First-principles data

Formula  Case  Theory  Remark  Gain of s electrons in the atom's sphere (relative to the same atom without the defect)
amorphous In-Ga-Zn-O (In:Ga:Zn = 1:4:1)  Ga atom (with a share of the trapped electrons; neighbours O at 1.85, 1.87 and 1.96 Å; nearest metal Ga at 2.42 Å; 1.59 Å from the defect) at an O vacancy holding one H (charge -1; as H on metal; the missing O was bonded to 3 Ga; nearest metals Ga at 1.6 Å, Ga at 1.7 Å, Ga at 2.1 Å, Ga at 3.4 Å and Ga at 3.5 Å)  DFT (r2SCAN)  a learned potential made the glass; metals trap two of the electrons, and in HSE06 such forms are almost never as stable as charge +1  0.09
amorphous In-Ga-Zn-O (In:Ga:Zn = 2:1:1)  In atom (with a share of the trapped electrons; neighbours O at 2.10, 2.14, 2.23 and 2.36 Å; nearest metal In at 2.86 Å; 3.39 Å from the defect) at interstitial H (charge -1; as a hydroxyl; nearest metals Zn at 2.6 Å, Ga at 2.7 Å, In at 2.7 Å, In at 2.7 Å and Zn at 3.1 Å)  DFT (r2SCAN)  a learned potential made the glass; it may ionize in a larger cell; metals trap two of the electrons, and in HSE06 such forms are almost never as stable as charge +1  0.17